Simulation summary

gas-phase dissociative ionization e⁻ + Si(OMe)3(Me-amd) → Si(OMe)2(Me-amd)⁺ + OCH3 + 2 e⁻, Me-amd: N,N'-dimethylacetamidinato | PBE0-D3(BJ)//ωB97X-D3(BJ) (remark: not checked against measurements) | 0 K thermochemical threshold energy: 8.74 eV
fragmentation of gaseous CHF2CF2CHF2 into CHF2CF2 and CHF2⁻ upon electron capture, parent molecule: 1,1,2,2,3,3-hexafluoropropane | CCSD(T)//ωB97X-D3(BJ) (remark: not checked against measurements) | 0 K thermochemical threshold energy: 3.30 eV
gas-phase electron-impact dissociative ionization e + Pt(CO)3(PH3) → Pt(CO)2(PH3)⁺ + CO + 2e | CCSD(T)//ωB97X-D3(BJ) (remark: not checked against measurements) | 0 K thermochemical threshold energy: 8.33 eV
the gas-phase dissociative electron attachment e⁻ + YEt2(OH) → YEt(OH)⁻ + C2H5 | ωB97M-V//ωB97X-D3(BJ) (remark: not checked against measurements) | 0 K thermochemical threshold energy: 1.92 eV
gas-phase ion-pair formation e⁻ + InCl(NMe2)2 → InCl(NMe2)⁻ + NMe2⁺ (rearranged) + e⁻ | ωB97M-V//ωB97X-D3(BJ) (remark: not checked against measurements) | 0 K thermochemical threshold energy: 5.43 eV
gas-phase dissociative electron attachment e⁻ + Al(OH)(Me-amd)2 → Al(Me-amd)2⁻ (rearranged) + OH, Me-amd: N,N'-dimethylacetamidinato | PBE0-D3(BJ)//ωB97X-D3(BJ) (remark: not checked against measurements) | 0 K thermochemical threshold energy: 5.24 eV
gas-phase dissociative electron attachment e⁻ + TeMe(NEt2) → Te(NEt2)⁻ + CH3 | PBE0-D3(BJ)//ωB97X-D3(BJ) (remark: not checked against measurements) | 0 K thermochemical threshold energy: 0.43 eV
gas-phase ion-pair formation e⁻ + MgCp2(NH3) → MgCp(NH3)⁺ + Cp⁻ + e⁻ | B2GP-PLYP-D3(BJ)//ωB97X-D3(BJ) (remark: not checked against measurements) | 0 K thermochemical threshold energy: 6.26 eV